Simulation summary

- Ti4IrRh3As4 (space group No. 215): HSE06 (remark: doubtful: it includes the strain energy of another functional's geometry) formation energy from the elements -1.14 eV/atom
- Rb2PdS2 (space group No. 36): PBEsol formation energy from the elements -0.90 eV/atom
- Ca2MgCu4Ga3 (space group P-4m2): PBEsol formation energy from the elements -0.27 eV/atom
- Sr3Ta2TiO9 (space group P-3m1): PBEsol formation energy from the elements -3.10 eV/atom
- CaPbGe2O6 (space group Fm-3m): r²SCAN formation energy from the elements -1.98 eV/atom
- lanthanum dicarbide (space group No. 225): RPA@r²SCAN formation energy from the elements 1.77 eV/atom; vs experiment: LaC2 (I4/mmm): formation enthalpy -17 kcal/mol (298 K)
- Lu2AsTe (space group P63/mmc): rev-vdW-DF2 (remark: doubtful: it includes the strain energy of another functional's geometry) formation energy from the elements -1.39 eV/atom
- ZnAg2SnS4 (space group I222): PBEsol formation energy from the elements -0.34 eV/atom